First-principles data

We ran ωB97M-V//ωB97X-D3(BJ) on the gas-phase dissociative ionization e⁻ + PH2(hmds) → PH(hmds) + H⁺ + 2 e⁻ (hmds: bis(trimethylsilyl)amido) (remark: not checked against measurements) and found that its thermochemical threshold energy at 0 K is 16.63 eV.
We ran r2SCAN-D4//ωB97X-D3(BJ) on the gas-phase dissociative ionization e⁻ + PtHMe(cod) → PtHMe⁺ + cod + 2 e⁻ (cod: 1,5-cyclooctadiene) (remark: not checked against measurements) and found that its thermochemical threshold energy at 0 K is 11.45 eV.
We ran CCSD(T)//ωB97X-D3(BJ) on the OH⁻ + MoCl₅ fragmentation channel in DEA to gaseous MoCl₅(OH) (remark: not checked against measurements; some of this molecule's thresholds have a large triples correction) and found that its thermochemical threshold energy at 0 K is 0.25 eV.
We ran B2GP-PLYP-D3(BJ)//ωB97X-D3(BJ) on the gas-phase ion-pair formation e⁻ + MoO2(NH2)(iPr-amd) → MoO(NH2)(iPr-amd)⁺ + O⁻ + e⁻ (iPr-amd: N,N'-diisopropylacetamidinato) (remark: not checked against measurements) and found that its thermochemical threshold energy at 0 K is 10.43 eV.
We ran PBE0-D3(BJ)//ωB97X-D3(BJ) on the gas-phase dissociative ionization e⁻ + Zn(NMe2) → Zn + NMe2⁺ (rearranged) + 2 e⁻ (remark: not checked against measurements) and found that its thermochemical threshold energy at 0 K is 6.25 eV.
When the gas-phase dissociative ionization e⁻ + NbF4(OtBu) → NbF4 + OtBu⁺ (rearranged) + 2 e⁻ is calculated with ωB97M-V//ωB97X-D3(BJ) (remark: not checked against measurements), the thermochemical threshold energy at 0 K is 9.85 eV.
We ran B2GP-PLYP-D3(BJ)//ωB97X-D3(BJ) on the gas-phase ion-pair formation e⁻ + LaCp2(SiH3) → LaCp(SiH3)⁺ (rearranged) + Cp⁻ + e⁻ (remark: not checked against measurements) and found that its thermochemical threshold energy at 0 K is 7.66 eV.
We ran PBE0-D3(BJ)//ωB97X-D3(BJ) on the gas-phase ion-pair formation e⁻ + CoCp(C4H6) → CoCp⁻ + 1,3-C4H6⁺ + e⁻ (ligand: butadiene) (remark: not checked against measurements; the double hybrid and the other functionals disagree; a structure keeps a stray imaginary mode) and found that its thermochemical threshold energy at 0 K is 10.20 eV.
When the gas-phase ion-pair formation e⁻ + Si(NMe2) → Si⁻ + NMe2⁺ (rearranged) + e⁻ is calculated with ωB97M-V//ωB97X-D3(BJ) (remark: not checked against measurements), the thermochemical threshold energy at 0 K is 8.41 eV.
We ran PBE0-D3(BJ)//ωB97X-D3(BJ) on the gas-phase dissociative ionization e⁻ + Hf(SiCl3)(NMe2)3 → Hf(SiCl3)(NMe2)2 + NMe2⁺ (rearranged) + 2 e⁻ (remark: not checked against measurements) and found that its thermochemical threshold energy at 0 K is 10.23 eV.
When the gas-phase ion-pair formation e⁻ + As(NHMe)3 → As(NHMe)2⁻ + NHMe⁺ (rearranged) + e⁻ is calculated with B2GP-PLYP-D3(BJ)//ωB97X-D3(BJ) (remark: not checked against measurements), the thermochemical threshold energy at 0 K is 7.95 eV.
We ran r2SCAN-D4//ωB97X-D3(BJ) on the gas-phase ion-pair formation e⁻ + GaMe3(thf) → GaMe3⁻ + THF⁺ + e⁻ (thf: tetrahydrofuran) (remark: not checked against measurements) and found that its thermochemical threshold energy at 0 K is 9.59 eV.
When the gas-phase ion-pair formation e⁻ + MgH(NEt2) → MgH⁻ + NEt2⁺ (rearranged) + e⁻ is calculated with ωB97M-V//ωB97X-D3(BJ) (remark: not checked against measurements), the thermochemical threshold energy at 0 K is 7.35 eV.
We ran ωB97M-V//ωB97X-D3(BJ) on the gas-phase ion-pair formation e⁻ + AlMe2(NC4H8) → AlMe(NC4H8)⁺ + CH3⁻ + e⁻ (ligand: pyrrolidino) (remark: not checked against measurements) and found that its thermochemical threshold energy at 0 K is 9.64 eV.
We ran CCSD(T)//ωB97X-D3(BJ) on the gas-phase dissociative ionization e⁻ + MoCl3(NMe2) → MoCl3⁺ + NMe2 + 2 e⁻ (remark: not checked against measurements) and found that its thermochemical threshold energy at 0 K is 11.96 eV.
We ran CCSD(T)//ωB97X-D3(BJ) on the gas-phase dissociative electron attachment e⁻ + TaCl3(OMe) → TaCl2(OMe) + Cl⁻ (remark: not checked against measurements) and found that its thermochemical threshold energy at 0 K is 0.65 eV.